Relaxed structures from a DFT study of these cases:
- a Ga vacancy with added H near the interface of amorphous HfO2 on amorphous InGaZnO4
- a Ga vacancy near the interface of amorphous HfO2 on amorphous InGaZnO4

They can include metastable forms and reference structures, such as a clean host or a free molecule. Learned potentials proposed many of the starting structures, and made any amorphous part.

A periodic cell (Ga19Hf40In20O160Zn20, charge +1), relaxed in r2SCAN:
259
Lattice="11 0 0 0 11 0 0 0 26.3517" pbc="T T T"
O 8.01 1.192 0.027
O 6.114 8.499 0.134
In 1.752 9.403 0.299
O 4.434 5.841 0.37
O 5.275 0.218 0.48
Ga 0.79 4.42 0.685
O 10.277 5.632 0.75
O 3.482 8.36 0.664
In 9.677 2.115 0.986
Zn 5.254 2.162 1.046
O 0.164 7.98 1.201
O 7.695 9.899 1.506
O 7.152 5.452 1.643
Zn 6.92 7.495 1.613
In 4.922 9.674 1.815
In 1.897 1.112 1.903
O 0.692 2.878 1.94
O 1.782 5.46 1.948
O 0.774 10.315 1.932
In 9.693 9.52 1.975
Zn 7.322 0.704 2.075
Ga 8.987 5.555 2.136
In 3.65 6.644 2.135
O 3.635 2.272 2.217
O 6.621 2.479 2.426
O 8.664 7.444 2.443
O 9.196 3.73 2.623
Ga 0.675 6.868 2.604
O 9.291 0.9 2.75
O 5.302 7.827 2.809
O 3.271 10.596 2.756
Zn 2.926 3.911 2.864
Zn 6.191 4.263 2.958
O 2.078 7.862 3.212
O 4.493 4.973 3.433
O 5.86 10.958 3.394
O 10.42 5.976 3.648
Ga 1.817 9.709 3.589
Zn 4.284 1.109 3.732
In 0.027 3.87 3.778
Zn 8.197 2.499 3.958
O 10.209 9.233 4.023
O 1.231 0.608 4.154
O 1.91 4.06 4.515
In 10.201 0.297 4.68
In 8.996 7.548 4.657
In 5.666 7.278 4.79
Ga 6.788 10.419 4.861
O 7.347 6.019 4.957
O 7.205 8.687 4.968
O 6.761 3.253 5.096
O 10.09 2.678 5.176
O 8.162 0.632 5.298
O 3.742 6.598 5.262
O 2.502 9.553 5.328
O 3.741 1.973 5.434
In 3.534 4.532 5.673
In 2.079 0.573 6.127
Ga 2.941 7.982 6.147
Zn 5.487 2.093 6.163
Ga 7.081 4.676 6.207
O 5.813 0.047 6.31
O 0.059 10.554 6.547
O 9.703 7.427 6.65
O 4.736 8.37 6.785
Ga 10.576 3.107 6.928
O 5.395 4.936 7.021
Ga 7.777 0.902 7.146
Zn 0.159 8.652 7.059
O 1.693 7.453 7.339
O 0.984 1.938 7.402
Ga 4.777 10.078 7.496
O 8.247 4.758 7.622
O 10.921 4.797 7.593
O 9.222 2.092 7.726
O 2.938 4.388 7.7
O 6.533 2.131 7.794
Zn 5.435 6.875 7.776
O 3.034 10.596 7.811
Ga 9.533 6.077 7.871
O 8.456 10.459 8.041
Zn 1.571 5.713 8.258
In 10.439 0.331 8.411
Zn 2.167 2.783 8.66
O 7.071 7.188 8.72
Ga 4.627 4.328 8.809
O 0.403 9.364 9.044
O 5.658 10.274 9.066
In 8.001 3.232 9.152
O 4.069 2.615 9.339
O 4.406 6.194 9.329
In 7.434 9.131 9.281
Ga 2.189 9.934 9.383
Zn 5.55 1.242 9.49
O 9.885 6.754 9.627
O 6.206 4.337 9.999
O 3.379 8.74 10.142
O 9.947 1.1 10.194
O 1.809 5.816 10.232
O 1.911 0.428 10.315
O 7.182 1.77 10.417
O 1.339 2.966 10.374
Ga 10.572 8.41 10.442
In 6.193 6.41 10.575
Ga 3.17 6.946 10.597
O 8.935 9.278 10.809
O 9.013 3.942 10.875
Ga 9.404 5.697 11.135
O 6.176 8.565 11.083
O 4.784 0.603 11.238
Ga 4.717 9.769 11.197
Zn 0.476 1.282 11.341
In 3.177 1.9 11.303
In 8.491 0.489 11.505
Ga 1.318 4.425 11.523
Zn 6.558 3.134 11.751
O 7.86 6.466 11.837
O 0.704 8.176 11.825
O 3.079 3.903 12.144
O 4.324 6.487 12.068
O 10.908 5.633 12.198
In 7.735 8.486 12.653
O 0.529 3.207 12.813
O 3.991 9.385 12.832
O 10.263 0.81 12.887
In 9.483 3.099 12.902
O 7.366 10.493 12.947
O 7.699 2.047 12.994
O 2.322 1.102 13.089
O 5.877 4.177 13.25
Ga 4.068 4.955 13.202
Hf 0.247 7.181 13.538
Zn 4.57 7.786 13.592
O 9.587 8.313 13.629
Zn 7.152 5.79 13.823
O 8.757 4.773 13.856
Zn 10.005 10.187 13.928
Zn 2.925 10.459 13.899
O 2.009 5.926 14.089
O 6.537 7.612 14.179
Hf 1.167 2.07 14.378
O 0.913 9.764 14.467
Hf 7.093 0.792 14.553
O 1.365 8.415 14.868
O 4.511 5.143 14.968
O 10.26 2.813 15.12
O 5.287 1.747 15.21
O 8.744 10.898 15.334
O 10.512 6.178 15.429
O 2.406 2.965 15.534
Hf 5.873 3.663 15.498
O 2.087 5.857 15.538
O 4.26 7.734 15.465
O 6 10.362 15.556
O 0.525 0.783 15.838
O 7.769 2.412 15.765
Hf 9.383 4.551 15.758
O 3.014 10.684 15.825
O 7.235 5.145 15.963
Hf 5.992 8.459 16.182
Hf 9.62 1.31 16.428
Hf 3.867 6.124 16.646
Hf 1.177 9.937 16.63
Hf 4.646 0.416 16.759
O 7.821 7.986 16.859
Hf 0.701 6.452 17.09
O 4.676 3.992 17.166
O 0.335 4.233 17.172
O 10.856 8.307 17.172
Hf 2.241 3.354 17.439
O 2.479 7.681 17.395
O 5.484 6.924 17.558
O 9.005 4.862 17.716
O 10.394 10.705 17.722
O 4.937 9.602 17.793
Hf 7.36 6.024 17.956
O 6.005 1.289 18.104
O 3.545 1.826 18.062
Hf 9.135 8.911 18.127
O 9.465 2.116 18.246
O 2.466 5.282 18.179
O 2.25 10.356 18.31
O 8.031 10.545 18.687
O 1.208 2.328 18.854
Hf 3.444 8.638 18.917
Hf 5.356 3.088 19.044
Hf 10.386 3.849 19.055
O 6.426 4.763 19.086
O 10.974 6.112 19.084
O 8.417 7.255 19.198
Hf 9.843 0.549 19.615
Hf 2.646 0.895 19.7
O 1.625 8.106 19.822
Hf 6.619 0.432 19.927
O 3.89 6.899 20.037
O 10.025 9.223 19.994
O 7.026 2.44 20.201
Hf 1.775 6.084 20.171
O 8.971 4.733 20.292
O 4.687 1.379 20.38
O 3.439 9.99 20.52
O 0.711 0.253 20.573
O 9.988 2.358 20.643
O 4.367 3.93 20.652
O 0.779 4.283 20.67
Hf 9.481 6.604 20.82
O 8.379 0.312 21.066
Hf 0.703 9.276 21.155
O 2.446 2.065 21.438
O 6.176 9.981 21.424
Hf 7.79 3.691 21.603
Hf 4.606 5.763 21.652
O 0.255 7.112 21.7
Hf 0.576 2.545 21.825
O 8.186 7.836 21.83
O 6.586 5.334 21.996
O 2.548 5.966 22.047
Hf 4.293 2.447 22.279
Hf 4.303 9.475 22.324
Hf 8.09 9.776 22.374
O 2.225 8.834 22.58
O 8.972 5.519 22.683
O 10.218 9.559 22.663
O 6.343 2.588 22.838
O 5.102 7.529 22.774
O 4.207 0.397 22.881
O 8.954 2.904 23.121
O 4.216 4.36 23.171
O 0.643 0.956 23.449
Hf 7.317 6.773 23.407
Hf 1.593 7.087 23.405
O 0.564 3.573 23.54
O 8.621 0.147 24.016
O 7.244 8.832 24.041
O 3.329 2.248 24.325
Hf 9.748 4.516 24.297
Hf 7.535 2.04 24.426
Hf 10.515 10.524 24.431
O 0.162 6.132 24.544
O 4.12 9.421 24.52
O 6.228 0.456 24.585
O 3.035 6.48 24.652
O 5.927 6.022 24.764
Hf 4.233 0.411 24.945
O 0.705 8.734 24.936
Hf 1.26 2.155 24.98
O 8.593 6.49 25.037
Hf 3.944 4.454 25.156
O 8.123 3.803 25.323
Hf 4.647 7.55 25.311
O 5.457 3.271 25.84
Hf 10.205 7.363 25.816
Hf 7.357 10.118 25.764
O 10.684 3.349 25.883
O 9.345 9.309 25.879
O 10.941 0.827 25.984
O 2.218 3.83 26.007
O 2.472 0.46 26.146
Zn 6.735 4.86 26.187

A periodic cell (Ga19Hf40In20O160Zn20, charge -2, net moment 1 μB), relaxed in r2SCAN:
259
Lattice="11 0 0 0 11 0 0 0 26.3517" pbc="T T T"
O 7.871 1.055 0.055
O 6.057 8.4 0.106
In 1.728 9.316 0.228
O 4.391 5.715 0.436
O 5.181 0.096 0.463
Ga 0.884 4.346 0.711
O 3.443 8.27 0.67
In 9.532 2.17 0.882
O 10.391 5.611 0.902
Zn 5.246 2.035 0.994
O 0.206 7.976 1.117
O 7.632 9.79 1.53
Zn 6.99 7.513 1.599
O 7.19 5.433 1.702
In 4.848 9.576 1.815
O 0.753 10.305 1.847
In 1.889 1.055 1.9
In 9.701 9.571 1.861
O 0.766 2.86 1.986
O 1.857 5.378 1.977
Zn 7.277 0.613 2.065
O 3.666 2.169 2.192
In 3.656 6.607 2.211
Ga 9.003 5.531 2.251
O 8.792 7.472 2.322
O 6.63 2.437 2.36
Ga 0.659 6.777 2.461
O 9.268 0.869 2.643
O 9.232 3.676 2.648
O 5.374 7.765 2.79
O 3.209 10.465 2.822
Zn 2.961 3.783 2.912
Zn 6.207 4.222 2.94
O 1.989 7.84 3.119
O 5.854 10.875 3.393
O 4.511 4.897 3.471
O 10.474 5.948 3.646
Ga 1.624 9.63 3.573
Zn 4.24 0.952 3.715
In 0.112 3.859 3.794
Zn 8.155 2.473 3.866
O 10.341 9.317 3.925
O 1.225 0.665 4.085
In 9.151 7.624 4.549
In 10.202 0.401 4.605
O 2 4.042 4.589
O 7.684 6.021 4.551
In 5.809 7.231 4.773
Ga 6.849 10.422 4.847
O 3.689 6.86 4.937
O 6.771 3.328 5.021
O 7.317 8.696 4.976
O 8.177 0.729 5.225
O 10.198 2.694 5.222
O 3.75 1.769 5.381
O 2.106 9.484 5.408
In 3.653 4.856 5.567
Ga 7.283 4.848 5.921
In 2.025 0.66 6.087
Zn 5.428 2.206 6.088
Ga 3.013 8.057 6.116
O 5.968 0.136 6.312
O 5.654 5.651 6.325
O 9.921 7.542 6.503
O 10.986 10.759 6.493
O 4.784 8.504 6.698
Zn 0.384 8.808 6.874
Ga 10.633 3.139 6.974
Ga 7.737 1.013 7.104
O 8.34 4.929 7.428
O 1.844 7.461 7.38
O 0.042 4.844 7.532
Ga 4.878 10.181 7.465
O 1.012 1.992 7.581
O 3.285 4.531 7.578
O 6.482 2.299 7.703
Ga 9.715 6.198 7.715
Zn 5.602 7.014 7.742
O 3.131 10.727 7.681
O 9.2 2.205 7.765
O 8.46 10.601 8.033
Zn 1.746 5.654 8.136
In 10.397 0.43 8.423
O 7.241 7.316 8.688
O 0.576 9.576 8.849
In 7.827 3.483 8.977
O 5.747 10.467 9.022
Zn 2.047 2.334 9.15
O 4.54 6.472 9.244
Ga 4.22 4.556 9.274
In 7.53 9.252 9.31
Ga 2.359 10.048 9.258
O 10.183 6.863 9.414
Zn 5.532 1.42 9.496
O 3.967 2.705 9.552
O 6.113 4.494 10.025
O 3.603 8.946 10.014
O 2.458 5.362 10.104
O 2.175 0.56 10.22
O 7.238 1.932 10.301
Ga 10.89 8.612 10.32
O 10.125 0.98 10.372
Ga 3.206 7.139 10.521
O 9.029 4.056 10.617
In 6.362 6.611 10.578
O 9.143 9.221 10.716
Ga 9.638 5.796 10.83
O 1.361 2.805 10.934
O 1.407 7.655 10.972
O 6.379 8.755 11.062
Ga 4.872 9.861 11.14
O 5.025 0.684 11.32
In 8.431 0.634 11.458
Zn 0.671 0.676 11.555
In 3.375 1.869 11.593
Zn 6.816 3.322 11.737
Ga 1.707 4.44 11.686
O 8.179 6.516 11.678
O 0.54 9.72 11.79
O 0.018 5.27 11.915
O 4.556 6.726 11.876
O 3.478 3.919 12.208
In 9.904 3.254 12.476
In 8.602 8.537 12.726
O 4.181 9.401 12.801
O 7.984 2.186 12.892
Ga 4.456 5.239 12.924
Zn 1.19 8.325 12.944
O 7.775 10.5 13.026
O 10.767 1.491 13.092
O 6.196 4.535 13.152
O 2.578 0.961 13.294
O 10.364 7.521 13.373
O 2.082 6.593 13.483
Zn 5.509 8.278 13.482
O 1.077 3.882 13.593
Zn 7.766 5.822 13.722
O 7.183 7.638 13.906
O 9.37 4.639 13.981
Hf 0.216 5.786 14.11
Zn 3.242 10.303 14.177
Hf 1.3 2.022 14.441
Hf 7.383 0.878 14.619
O 4.301 5.493 14.763
O 1.867 8.834 14.799
O 5.593 2.231 15.038
Hf 2.996 7.102 15.288
O 4.707 8.201 15.332
Hf 5.722 4.199 15.376
O 8.731 10.808 15.545
O 0.661 0.341 15.607
O 8.379 2.371 15.661
O 7.352 5.225 15.721
O 5.971 10.812 15.726
O 2.793 2.55 15.822
O 10.977 2.784 15.878
O 1.655 5.623 15.855
O 10.207 6.005 15.918
O 3.301 10.712 16.081
Hf 9.218 4.213 16.162
Hf 9.911 1.051 16.479
Hf 4.478 1.25 16.492
Hf 1.289 9.731 16.682
Hf 5.835 9.023 16.769
O 7.511 8.02 16.921
O 10.802 8.238 17.141
O 2.404 7.811 17.173
O 5.383 4.237 17.313
Hf 1.737 3.317 17.443
Hf 0.601 6.392 17.434
O 10.892 4.313 17.637
O 10.421 10.566 17.841
O 5.091 7.38 17.904
O 5.819 1.442 18.028
O 8.326 4.571 17.959
Hf 6.762 6.07 18.08
Hf 9.035 8.742 18.111
O 3.448 2.263 18.249
O 9.327 1.958 18.259
O 2.218 10.235 18.363
O 5.082 9.891 18.534
O 2.118 5.093 18.561
O 7.92 10.363 18.592
O 1.015 1.987 18.699
Hf 3.529 8.473 18.985
Hf 5.199 3.196 19.12
O 8.122 7.138 19.163
Hf 9.818 3.764 19.272
O 10.599 6.078 19.32
Hf 9.634 0.436 19.6
Hf 6.286 0.229 19.728
Hf 2.532 0.827 19.657
O 5.842 5.261 19.664
O 1.664 7.736 19.705
O 9.968 8.823 19.984
O 6.823 2.479 20.145
O 4.533 1.254 20.368
Hf 1.389 5.719 20.359
O 8.648 4.769 20.55
O 0.465 0.147 20.607
O 4.265 7.577 20.648
O 2.969 9.901 20.62
O 9.652 2.205 20.749
O 0.42 4.004 20.743
O 4.149 3.815 20.773
O 8.094 0.162 20.926
Hf 9.262 6.703 20.875
Hf 0.788 9.094 21.017
O 2.253 1.96 21.389
O 5.969 9.905 21.445
Hf 4.685 5.7 21.548
Hf 7.534 3.515 21.698
Hf 0.357 2.213 21.846
O 0.162 6.995 21.758
O 7.885 7.815 21.843
O 2.558 5.909 21.978
Hf 4.17 9.204 22.233
Hf 4.111 2.313 22.295
O 6.518 5.187 22.265
Hf 7.889 9.766 22.378
O 2.067 8.668 22.605
O 10.052 9.529 22.576
O 4.02 0.206 22.834
O 6.151 2.402 22.863
O 8.96 5.655 22.878
O 5.087 7.373 23.085
O 8.697 2.892 23.246
O 4.156 4.269 23.2
O 0.599 0.796 23.45
Hf 1.531 6.935 23.426
O 0.387 3.372 23.511
Hf 7.248 6.713 23.543
O 8.504 0.111 24.012
O 7.254 8.751 24.115
O 3.249 2.105 24.284
Hf 9.687 4.412 24.326
Hf 10.39 10.405 24.361
O 3.952 9.254 24.511
O 6.112 0.298 24.561
Hf 7.297 1.991 24.562
O 0.099 6.007 24.608
O 2.957 6.324 24.698
Hf 4.115 0.232 24.855
O 5.892 5.822 24.876
O 0.604 8.626 24.886
Hf 1.191 2.059 24.988
Hf 4.008 4.344 25.16
O 8.477 6.352 25.279
Hf 4.582 7.409 25.306
O 8.236 3.601 25.605
O 5.569 3.057 25.717
Hf 7.269 10.02 25.78
O 10.782 0.812 25.917
O 10.745 3.353 25.925
Hf 10.153 7.268 25.863
O 9.296 9.25 25.907
O 2.263 3.684 25.997
O 2.375 0.381 26.108
Zn 6.869 4.845 26.245

A periodic cell (Ga19Hf40In20O160Zn20, charge +3, net moment 2 μB), relaxed in r2SCAN:
259
Lattice="11 0 0 0 11 0 0 0 26.3517" pbc="T T T"
O 8.009 1.189 0.028
O 6.114 8.503 0.138
In 1.755 9.403 0.296
O 4.433 5.83 0.389
O 5.276 0.209 0.476
Ga 0.799 4.42 0.685
O 10.282 5.625 0.734
O 3.48 8.356 0.677
In 9.676 2.122 0.982
Zn 5.254 2.159 1.036
O 0.184 7.977 1.191
O 7.693 9.899 1.509
Zn 6.925 7.496 1.608
O 7.151 5.455 1.652
In 4.921 9.674 1.824
In 1.9 1.11 1.907
O 0.699 2.876 1.934
O 0.777 10.315 1.924
O 1.784 5.454 1.951
In 9.7 9.532 1.953
Zn 7.316 0.702 2.072
Ga 8.991 5.549 2.12
O 3.64 2.269 2.21
In 3.647 6.638 2.151
O 6.62 2.477 2.415
O 8.682 7.45 2.405
O 9.2 3.723 2.61
Ga 0.678 6.866 2.599
O 9.291 0.901 2.734
O 5.305 7.82 2.804
O 3.269 10.589 2.762
Zn 2.917 3.902 2.856
Zn 6.187 4.261 2.947
O 2.081 7.849 3.225
O 5.857 10.957 3.396
O 4.49 4.954 3.453
O 10.415 5.971 3.629
Ga 1.807 9.699 3.58
Zn 4.286 1.111 3.721
In 0.029 3.869 3.765
Zn 8.194 2.492 3.926
O 10.23 9.238 4
O 1.236 0.614 4.141
O 1.907 4.05 4.519
In 10.204 0.303 4.649
In 9.002 7.557 4.604
In 5.681 7.275 4.774
Ga 6.797 10.415 4.849
O 7.362 6.017 4.93
O 7.215 8.685 4.961
O 6.771 3.238 5.084
O 10.114 2.659 5.164
O 8.17 0.633 5.277
O 3.767 6.589 5.281
O 2.467 9.543 5.331
O 3.747 1.969 5.431
In 3.555 4.512 5.643
In 2.078 0.582 6.103
Zn 5.495 2.099 6.148
Ga 2.956 7.982 6.132
Ga 7.096 4.672 6.168
O 5.843 0.057 6.317
O 0.055 10.557 6.528
O 9.753 7.426 6.573
O 4.743 8.39 6.773
Ga 10.616 3.082 6.902
O 5.425 4.929 7.01
Zn 0.196 8.658 6.979
Ga 7.771 0.914 7.111
O 1.005 1.919 7.432
O 1.72 7.469 7.357
Ga 4.768 10.099 7.471
O 8.267 4.767 7.584
O 10.962 4.775 7.563
O 9.239 2.094 7.712
O 2.971 4.354 7.689
Ga 9.581 6.056 7.746
Zn 5.456 6.875 7.722
O 6.543 2.149 7.789
O 3.02 10.596 7.79
O 8.437 10.48 8.032
Zn 1.617 5.699 8.197
In 10.421 0.325 8.371
Zn 2.209 2.762 8.674
O 7.072 7.237 8.694
Ga 4.672 4.311 8.777
O 0.39 9.355 9.041
In 8.018 3.239 9.093
O 5.595 10.296 9.073
O 4.468 6.174 9.292
In 7.376 9.187 9.254
Ga 2.196 9.885 9.33
O 4.111 2.613 9.356
Zn 5.593 1.252 9.511
O 9.861 6.74 9.506
O 6.266 4.354 9.992
O 3.361 8.696 10.142
O 10.033 1.059 10.194
O 1.893 5.75 10.196
Ga 10.438 8.387 10.309
O 2.034 0.299 10.406
O 7.249 1.781 10.4
O 1.407 2.871 10.438
In 6.26 6.437 10.529
Ga 3.248 6.894 10.538
O 8.887 9.315 10.784
O 8.997 3.941 10.901
Ga 9.405 5.703 10.996
O 6.147 8.579 11.079
Ga 4.674 9.782 11.184
O 4.872 0.605 11.291
Zn 0.563 1.137 11.329
In 3.248 1.854 11.326
In 8.562 0.554 11.516
Ga 1.447 4.395 11.485
Zn 6.734 3.21 11.701
O 7.938 6.522 11.81
O 0.353 7.877 11.828
O 10.97 5.712 12.012
O 4.39 6.467 12.034
O 3.199 3.87 12.142
In 7.69 8.581 12.615
O 3.931 9.373 12.814
O 10.371 0.856 12.91
In 9.57 3.213 12.941
O 0.614 3.416 12.927
O 7.348 10.594 12.907
O 7.825 2.132 13.013
O 2.321 1.084 13.104
Ga 4.327 4.89 13.077
O 6.105 4.263 13.253
Zn 4.608 7.792 13.528
O 9.466 8.42 13.732
Hf 10.681 6.871 13.752
O 9.13 5.109 13.867
Zn 7.298 5.866 13.864
Zn 2.873 10.399 13.94
Zn 10.13 10.244 14.021
O 6.549 7.655 14.15
O 1.668 5.734 14.256
Hf 1.155 2.059 14.36
Hf 7.082 0.829 14.52
O 1.165 8.037 14.593
O 0.958 9.471 14.581
O 4.42 5.05 14.902
O 10.252 2.818 15.14
O 5.298 1.794 15.196
O 8.69 10.939 15.335
O 4.245 7.67 15.394
Hf 5.892 3.688 15.526
O 5.962 10.393 15.51
O 2.31 2.906 15.643
O 1.927 5.755 15.551
O 0.411 0.641 15.659
O 10.355 6.234 15.726
O 7.781 2.516 15.762
O 2.964 10.762 15.844
Hf 9.342 4.493 15.909
O 7.271 5.207 15.909
Hf 5.947 8.487 16.155
Hf 9.593 1.309 16.442
Hf 3.864 6.096 16.606
Hf 1.147 10.011 16.721
Hf 4.639 0.449 16.756
O 7.753 8.029 16.887
O 4.757 4.052 17.168
O 0.242 4.231 17.227
O 10.871 8.385 17.204
Hf 0.675 6.521 17.256
O 2.478 7.678 17.307
Hf 2.15 3.334 17.53
O 5.421 6.927 17.532
O 4.897 9.597 17.727
O 10.407 10.768 17.73
O 8.875 4.795 17.81
Hf 7.308 6.064 17.991
O 5.986 1.297 18.104
O 3.543 1.886 18.116
Hf 9.098 8.938 18.148
O 2.431 5.296 18.152
O 9.422 2.122 18.257
O 2.267 10.36 18.337
O 8.033 10.575 18.677
O 1.135 2.231 18.846
Hf 3.443 8.604 18.914
Hf 5.355 3.123 19.076
Hf 10.316 3.839 19.119
O 10.918 6.123 19.13
O 6.362 4.856 19.161
O 8.397 7.269 19.204
Hf 9.861 0.569 19.64
Hf 2.679 0.878 19.743
O 1.603 8.097 19.758
Hf 6.625 0.464 19.945
O 3.85 6.879 20.036
O 10.015 9.243 19.98
O 7.025 2.481 20.195
Hf 1.756 6.083 20.248
O 8.95 4.746 20.347
O 4.704 1.382 20.401
O 3.486 9.963 20.49
O 0.725 0.236 20.601
O 0.797 4.258 20.638
O 9.986 2.361 20.673
O 4.339 3.926 20.667
Hf 9.451 6.618 20.864
O 8.384 0.331 21.065
Hf 0.693 9.261 21.155
O 2.448 2.067 21.436
O 6.185 10.005 21.426
Hf 7.765 3.702 21.654
Hf 4.609 5.759 21.667
O 0.267 7.099 21.686
O 8.166 7.852 21.84
Hf 0.581 2.526 21.858
O 6.577 5.336 22.036
O 2.547 5.969 22.086
Hf 4.291 2.447 22.308
Hf 4.312 9.467 22.329
Hf 8.079 9.796 22.389
O 2.227 8.835 22.546
O 8.963 5.542 22.712
O 5.107 7.533 22.75
O 10.218 9.557 22.652
O 6.336 2.586 22.843
O 4.196 0.389 22.88
O 8.941 2.917 23.15
O 4.219 4.366 23.181
O 0.644 0.964 23.447
Hf 7.307 6.79 23.436
Hf 1.597 7.11 23.447
O 0.568 3.581 23.54
O 8.622 0.155 24.014
O 7.237 8.843 24.047
O 3.336 2.245 24.323
Hf 9.747 4.52 24.323
Hf 10.511 10.528 24.432
Hf 7.522 2.048 24.458
O 0.15 6.145 24.536
O 4.11 9.408 24.519
O 6.223 0.454 24.582
O 3.028 6.488 24.672
O 5.911 6.03 24.774
Hf 4.229 0.402 24.948
O 0.712 8.736 24.924
Hf 1.267 2.152 24.993
O 8.576 6.5 25.065
Hf 3.955 4.455 25.169
Hf 4.638 7.555 25.346
O 8.131 3.806 25.358
O 5.476 3.261 25.824
Hf 10.2 7.368 25.823
Hf 7.351 10.124 25.773
O 10.694 3.345 25.88
O 9.351 9.319 25.881
O 10.94 0.824 25.979
O 2.225 3.827 26.007
O 2.47 0.463 26.141
Zn 6.736 4.869 26.196
